Simulation summary

crystal & symmetry & functional & formation energy per atom [eV/atom] \\
\hline
V₄CN₃ & Cmm2 & r2SCAN & -1.07 \\